Q: What does HSE give for manganese hopping between interstitial positions in tetragonal tin monoxide (doubly positive, unpaired electrons: 5)?
A: The migration barrier within the (0 0 1) plane is 0.51 eV.

Task: estimate the r2SCAN+rVV10 with HSE06 band edges result for hydrogen at an interstitial site in W2MoSe2S4 in P-6m2, #187.
Answer: (+1/0) defect level above the top of the valence band 1.42 eV and (+1/0) defect level below the bottom of the conduction band 0.06 eV

Q: What does r2SCAN+rVV10 give for Sr4BiPO(110) in I4mm, #107 (terminated by half a plane of Sr over Sr2BiPO)?
A: The surface energy per unit area is 0.71 J m-2.

Task: estimate the r²SCAN result for Cr4AlB6 MAB phase(010) (terminated by half a plane of Al over Cr).
Answer: isotropic surface stress f (tensile positive) 1.4 N/m

Q: What does r²SCAN give for the (110) surface of Cu2ScO4 in I41/a (ending in O over Sc)?
A: The work function Φ is 5.86 eV.

Q: What does r2SCAN+rVV10 with HSE06 band edges give for substitutional chromium on the magnesium site in ordered Mg0.5Hg0.5Se in P-4m2, #115 (in the growth limit that most favours this defect) (remark: further charges may be stable)?
A: The formation energy at the VBM for charge state +3 is 0.30 eV, the formation energy at the VBM for charge state +2 is -0.06 eV, the formation energy at the VBM for charge state +1 is 0.26 eV, the formation energy at the VBM for charge state 0 is 1.15 eV and the formation energy at the VBM for charge state -1 is 3.11 eV.

Q: What does CCSD(T) embedded in RPA+ give for N migration by the vacancy mechanism in BeO (wurtzite, on O's site, paired with a vacancy of O, charge -1) (remark: At the highest saddle the closed shell isn't the lowest electronic state; A doubles amplitude reaches 0.18, so one determinant may be a poor start; this method missed its lab check)?
A: The migration energy within the (0 0 1) plane is 5.42 eV.

Task: estimate the r2SCAN+rVV10 result for 2H-VS2 in P63/mmc.
Answer: energy above the convex hull 14 meV/atom, cohesive energy Ec 4.75 eV atom⁻¹ and ρ 3.62 g/cm³

Q: What does r2SCAN with HSE06 band edges give for an aluminum interstitial in YAG (YAG) (remark: further charges may be stable)?
A: The unpaired-spin count for q = +3 is 0.00, the unpaired-spin count for q = +2 is 1 and the unpaired-spin count for q = +1 is 0.00.

Q: What does r2SCAN+rVV10 with HSE06 band edges give for In on Cd's site in CdMoTeO6 in P-421m (in the growth that favours it most) (remark: further charges may be stable)?
A: The formation energy ΔEf with the Fermi level at the center of the bandgap is -0.46 eV.

Task: estimate the r²SCAN result for the (10-1) surface of YSc5N6 in C2/m (ending in YSc5N6 over YSc5N6, from the bulk band edges).
Answer: conduction band minimum below the vacuum level 3.25 eV

Q: What does HSE give for InTa3O9(10-2) in P21/m, #11 (terminated by 2 O over 2 O and O, from the bulk band edges)?
A: The IP is 8.61 eV.

Task: estimate the r²SCAN result for Ta4C3N(110) in Pm-3m, #221 (terminated by half a plane of Ta2C2 over Ta2CN).
Answer: surface energy per unit area 2.24 J m-2

Q: What does r2SCAN with HSE06 band edges give for a copper vacancy defect in Cu2Al2Se3S in C2, #5 (in the growth limit that most favours this defect)?
A: The formation energy ΔEf with the Fermi level at the center of the bandgap is -0.47 eV.

Task: estimate the r²SCAN result for dilute-limit Co incorporation in Mn5Si3-type Zr5Si3 (remark: it replaces Si).
Answer: enthalpy of solution at saturation 1.13 eV, change in volume on solute incorporation -0.9 Å³ per solute atom and impurity magnetic moment 1.4 Bohr magnetons

Q: What does r²SCAN give for Ba6O5F(131) in C2/m, #12 (terminated by Ba6O5F over Ba6O5F)?
A: The outward relaxation of surface O atoms relative to the slab center is -0.23 Å and the outward relaxation of surface F atoms relative to the slab center is -0.16 Å.

Task: estimate the r²SCAN result for a (10-10) slab of gallium iodate (Ga(IO3)3) in P63, #173 (terminated by O over O, I and O).
Answer: offset of occupied surface levels above the VB edge 0.73 eV and isotropic surface stress f (tensile positive) 0.0 N/m

Task: estimate the r²SCAN result for CaAl2O(BO3)2(0001) in R-3c, #167 (terminated by half a plane of Ca over O3B, from the bulk band edges).
Answer: conduction band minimum below the vacuum level -0.26 eV

Q: What does HSE give for the (11-20) surface of Sc3AlO6 in R-3 (ending in half a plane of Sc over O, from the bulk band edges)?
A: The IP is 5.13 eV.

Q: What does r²SCAN give for SrLaRh4(111) in F-43m, #216 (terminated by Rh over La)?
A: The work function Φ is 2.93 eV.

Task: estimate the r2SCAN with HSE06 band edges result for substitutional magnesium on the sodium site in NaVO2F2 in P21, #4 (remark: further charges may be stable).
Answer: (+1/0) defect level above the top of the valence band 2.69 eV and (+1/0) defect level below the bottom of the conduction band 1.17 eV

Task: estimate the HSE result for the (001) surface of CHKN2 in P212121 (ending in H (out of CNH) over N, KC, N, K, N, CN (out of CNH) and H, from the bulk band edges).
Answer: IP 5.48 eV

Task: estimate the r²SCAN result for the (001) surface of LaSi3N5 in P212121 (ending in N over LaSiN, from the bulk band edges).
Answer: IP 5.22 eV

Q: What does r2SCAN+rVV10 give for Sn(SCN)F(010) in Pnma, #62 (terminated by Sn(SCN)F over Sn(SCN)F)?
A: The surface energy per unit area is 0.22 J m-2.